{"formula": "TiSi2", "sg": "Cmcm", "case": "substitutional tantalum on the silicon site, most stable of the symmetry-inequivalent sites", "xc": "optB86b-vdW on r2SCAN geometries", "remark": "not checked against measurements", "heat of solution of tantalum (references: bulk Ta and bulk Si) [eV]": 1.22}
{"formula": "amorphous TiSi2O6", "case": "one Ne atom, at one cell's lowest site, centred 2.75 Å from the nearest atom of the undisturbed glass, closest contact Ne to O 2.86 Å", "xc": "rev-vdW-DF2 on r2SCAN+rVV10 geometries", "remark": "not checked against measurements; a learned potential made the glass; bonds of the glass change; counted from a lower form of the glass", "ΔE_sol (free gas → dissolved state, negative if exothermic) [eV]": -0.06}
{"formula": "an extra Ge atom in amorphous ZrO2", "case": "charge +1, Fermi level at mid-gap, mean over cells' lowest sites", "xc": "r2SCAN+rVV10 on r2SCAN geometries", "remark": "not checked against measurements; a learned potential made the glass; charge or spin leaves the guest in some cells", "solution energy relative to bulk Ge [eV]": 1.21, "solution energy (atomic Ge reference) [eV]": -2.85}
{"formula": "TaSi2", "sg": "P6222", "case": "substitutional bismuth on the silicon site, element-rich limits at μ_i = μ_i(pure element) or where a vacancy formation energy reaches zero, other compounds neglected", "xc": "optB86b-vdW on r2SCAN geometries", "remark": "not checked against measurements", "defect formation energy of dissolved Bi, Ta-rich chemical potentials, bulk Bi reference [eV]": 2.60, "defect formation energy of dissolved Bi, Si-rich chemical potentials, bulk Bi reference [eV]": 3.28}
{"formula": "interstitial Fe in amorphous Si3N4", "case": "charge state q = +3, electron chemical potential at midgap, average over the cells' most stable sites", "xc": "DD-PBE0 on r2SCAN geometries", "remark": "not checked against measurements; a learned potential made the glass; charge or spin leaves the guest in some cells; the guest binds to a flaw of the glass in some cells", "solution energy (atomic Fe reference) [eV]": -0.32}
{"formula": "Ti2AlN", "sg": "P63/mmc", "case": "substitutional osmium on the nitrogen site", "xc": "RPBE on r2SCAN geometries", "remark": "not checked against measurements", "solution energy of Os relative to bulk Os and N2 [eV]": 7.72}
{"formula": "TiAlN2", "sg": "I41/amd", "case": "V_N–P complex, P at N vacancy, 3 Al and 3 Ti neighbours, vacancy formation included, P from PH3 releasing H2, elemental N reference", "xc": "RPBE on rescaled r2SCAN geometries", "remark": "not checked against measurements", "E_sol (no ZPE) [eV]": 4.57, "solution energy E_sol with r²SCAN ZPE [eV]": 4.44}
{"formula": "IrAl", "sg": "Pm-3m", "case": "substitutional magnesium on the iridium site", "xc": "optB86b-vdW on r2SCAN geometries", "remark": "not checked against measurements", "heat of solution of magnesium (references: bulk Mg and bulk Ir) [eV]": 1.83}